Simulation summary

- C14H12Co3N2O12 (space group P-1): r2SCAN+rVV10 shifted to the HSE06 gap refractive index at long wavelengths 1.78, electronic permittivity 3.17, refractive index at 589 nm 1.82, birefringence at long wavelengths 0.256, birefringence at 589 nm 0.285, Abbe number 27
- LiTb2CuO2Se2 (space group P-4m2, no. 115): r2SCAN shifted to the HSE06 gap refractive index at long wavelengths 2.43, electronic permittivity 5.90, refractive index at 589 nm 2.56, birefringence at long wavelengths 0.095, birefringence at 589 nm 0.128, Abbe number 14
- YTiTaO6 (space group P21/c): r2SCAN shifted to the HSE06 gap refractive index at long wavelengths 2.11, electronic permittivity 4.46, refractive index at 589 nm 2.16, birefringence at long wavelengths 0.094, birefringence at 589 nm 0.105, Abbe number 33
- GaIBr (space group P1, no. 1): r2SCAN+rVV10 shifted to the HSE06 gap refractive index at long wavelengths 2.09, electronic permittivity 4.38, refractive index at 589 nm 2.21, birefringence at long wavelengths 0.147, birefringence at 589 nm 0.172, Abbe number 11
- C12H13CuN3O8 (space group P-1, no. 2): r2SCAN+rVV10 shifted to the HSE06 gap refractive index at long wavelengths 1.73, electronic permittivity 2.98, refractive index at 589 nm 1.76, birefringence at long wavelengths 0.368, birefringence at 589 nm 0.409, Abbe number 27
- ordered Hg0.75Cd0.25F2 (space group Pm-3m, no. 221): r2SCAN shifted to the HSE06 gap + SOC refractive index at long wavelengths 1.73, electronic permittivity 2.99, refractive index at 589 nm 1.76, Abbe number 32, onset of direct absorption at 1 per μm 3.90 eV, calculated onset above band gap 0.97 eV
- tungsten trioxide (space group P21/c, no. 14): r2SCAN shifted to the HSE06 gap refractive index at long wavelengths 2.29, electronic permittivity 5.22, refractive index at 589 nm 2.39, birefringence at long wavelengths 0.148, birefringence at 589 nm 0.188, Abbe number 16; vs observed: WO3 (amorphous): refractive index 2.5 (film, at 500 nm, effective index, CVD at 200 C on Si(111), as-deposited, possibly off-stoichiometric, ellipsometry); WO3 (phase not stated): electronic permittivity 5 (298 K, evaporated film)
- NiCr3(SO4)6 (space group R3, no. 146): r2SCAN+U shifted to the HSE06 gap refractive index at long wavelengths 2.34, electronic permittivity 5.48, refractive index at 589 nm 1.38, birefringence at long wavelengths 0.366, birefringence at 589 nm 0.250, onset of direct absorption at 1 per μm 1.07 eV
- Ni7(TeO3)6Cl2 (space group R-3, no. 148): r2SCAN+U shifted to the HSE06 gap refractive index at long wavelengths 2.00, electronic permittivity 3.99, refractive index at 589 nm 2.05, birefringence at long wavelengths 0.032, birefringence at 589 nm 0.037, Abbe number 27
- MgGeN2 (space group Cm): r2SCAN shifted to the HSE06 gap refractive index at long wavelengths 2.14, electronic permittivity 4.57, refractive index at 589 nm 2.20, birefringence at long wavelengths 0.028, birefringence at 589 nm 0.038, Abbe number 22
- NaZnPuO5 (space group C2/c, no. 15): r2SCAN shifted to the HSE06 gap refractive index at long wavelengths 2.19, electronic permittivity 4.81, refractive index at 589 nm 2.35, birefringence at long wavelengths 0.027, birefringence at 589 nm 0.088, Abbe number 8.3
- K3Ce2TiS6 (space group C2/m): r2SCAN+rVV10 shifted to the HSE06 gap refractive index at long wavelengths 2.13, electronic permittivity 4.56, refractive index at 589 nm 2.30, birefringence at long wavelengths 0.169, birefringence at 589 nm 0.348, onset of direct absorption at 1 per μm 2.26 eV
- Gd2Pd2O5 (space group P42/m, no. 84): r2SCAN shifted to the HSE06 gap refractive index at long wavelengths 2.44, electronic permittivity 5.97, refractive index at 589 nm 2.57, birefringence at long wavelengths 0.194, birefringence at 589 nm 0.257, Abbe number 14
- YIn2IO8 (space group Cmmm, no. 65): r2SCAN shifted to the HSE06 gap refractive index at long wavelengths 1.98, electronic permittivity 3.93, refractive index at 589 nm 2.05, birefringence at long wavelengths 0.067, birefringence at 589 nm 0.046, onset of direct absorption at 1 per μm 2.85 eV
- bismuth monochloride (space group C2/m, no. 12): r2SCAN+rVV10 shifted to the HSE06 gap refractive index at long wavelengths 2.94, electronic permittivity 8.61, refractive index at 589 nm 3.41, birefringence at long wavelengths 0.422, birefringence at 589 nm 1.484, onset of direct absorption at 1 per μm 1.11 eV
- SrGe4O9 (space group P321, no. 150): r2SCAN shifted to the HSE06 gap refractive index at long wavelengths 1.75, electronic permittivity 3.08, refractive index at 589 nm 1.78, birefringence at long wavelengths 0.004, birefringence at 589 nm 0.005, Abbe number 52
- TlCo2PaO6 (space group Cmcm, no. 63): r2SCAN+U shifted to the HSE06 gap refractive index at long wavelengths 2.07, electronic permittivity 4.29, refractive index at 589 nm 2.17, birefringence at long wavelengths 0.313, birefringence at 589 nm 0.385, Abbe number 13
- LiNbIrAl (space group F-43m, no. 216): r2SCAN shifted to the HSE06 gap refractive index at long wavelengths 4.46, electronic permittivity 19.9, refractive index at 589 nm 5.64, onset of direct absorption at 1 per μm 1.53 eV, calculated onset above band gap 0.89 eV, onset of direct absorption at 10 per μm 1.73 eV
- K3TbDy2O6 (space group C2/m, no. 12): r2SCAN shifted to the HSE06 gap refractive index at long wavelengths 1.81, electronic permittivity 3.27, refractive index at 589 nm 1.84, birefringence at long wavelengths 0.074, birefringence at 589 nm 0.079, Abbe number 42
- Ba2(BO3)Br (space group P-3m1, no. 164): r2SCAN shifted to the HSE06 gap refractive index at long wavelengths 1.75, electronic permittivity 3.05, refractive index at 589 nm 1.77, birefringence at long wavelengths 0.029, birefringence at 589 nm 0.031, Abbe number 46
- Sr4FeMoO8 (space group C2/m, no. 12): r2SCAN+U shifted to the HSE06 gap refractive index at long wavelengths 2.15, electronic permittivity 4.63, refractive index at 589 nm 2.38, birefringence at long wavelengths 0.031, birefringence at 589 nm 0.349, onset of direct absorption at 1 per μm 2.25 eV
- GdHS (space group P-6m2): r2SCAN shifted to the HSE06 gap refractive index at long wavelengths 2.63, electronic permittivity 6.91, refractive index at 589 nm 2.79, birefringence at long wavelengths 0.025, birefringence at 589 nm 0.045, onset of direct absorption at 1 per μm 3.20 eV
- Cu2HfTeSeS (space group C2/m, no. 12): r2SCAN shifted to the HSE06 gap refractive index at long wavelengths 3.15, electronic permittivity 9.90, refractive index at 589 nm 3.42, birefringence at long wavelengths 0.477, birefringence at 589 nm 0.449, onset of direct absorption at 1 per μm 1.07 eV
- C14H26Cl8Cu2N4O2 (space group P-1, no. 2): r2SCAN+rVV10 shifted to the HSE06 gap refractive index at long wavelengths 1.70, electronic permittivity 2.88, refractive index at 589 nm 1.73, birefringence at long wavelengths 0.147, birefringence at 589 nm 0.158, Abbe number 28
- KCu2H3Se2O10 (space group C2/m, no. 12): r2SCAN shifted to the HSE06 gap refractive index at long wavelengths 1.72, electronic permittivity 2.96, refractive index at 589 nm 1.74, birefringence at long wavelengths 0.072, birefringence at 589 nm 0.078, Abbe number 43
- Ba2SnSb2 (space group Cmc21): r2SCAN+rVV10 shifted to the HSE06 gap refractive index at long wavelengths 3.66, electronic permittivity 13.4, refractive index at 589 nm 4.00, birefringence at long wavelengths 0.368, birefringence at 589 nm 0.276, onset of direct absorption at 1 per μm 0.86 eV
- Na2BiSnCl8 (space group P2/m, no. 10): r2SCAN+rVV10 shifted to the HSE06 gap refractive index at long wavelengths 2.19, electronic permittivity 4.79, refractive index at 589 nm 1.92, birefringence at long wavelengths 0.677, birefringence at 589 nm 0.223, onset of direct absorption at 1 per μm 1.06 eV
- LiCoFeO4 (space group Imma): r2SCAN+U shifted to the HSE06 gap refractive index at long wavelengths 2.39, electronic permittivity 5.70, refractive index at 589 nm 2.53, birefringence at long wavelengths 0.127, birefringence at 589 nm 0.169, Abbe number 11
- LiBa2CuAs2 (space group P-6m2, no. 187): r2SCAN+rVV10 shifted to the HSE06 gap refractive index at long wavelengths 3.12, electronic permittivity 9.72, refractive index at 589 nm 4.17, birefringence at long wavelengths 0.226, birefringence at 589 nm 0.538, onset of direct absorption at 1 per μm 1.36 eV
- CsCuHgSe2 (space group Cmme, no. 67): r2SCAN+rVV10 shifted to the HSE06 gap refractive index at long wavelengths 2.44, electronic permittivity 5.97, refractive index at 589 nm 2.69, birefringence at long wavelengths 0.087, birefringence at 589 nm 0.132, onset of direct absorption at 1 per μm 2.70 eV
- Ba2BiBr (space group R-3m, no. 166): r2SCAN shifted to the HSE06 gap + SOC refractive index at long wavelengths 2.69, electronic permittivity 7.25, refractive index at 589 nm 2.71, birefringence at long wavelengths 0.014, birefringence at 589 nm 0.685, onset of direct absorption at 1 per μm 1.14 eV
- TlUOBr4 (space group C2/m, no. 12): r2SCAN+rVV10 shifted to the HSE06 gap refractive index at long wavelengths 2.08, electronic permittivity 4.31, refractive index at 589 nm 2.16, birefringence at long wavelengths 0.145, birefringence at 589 nm 0.186, Abbe number 16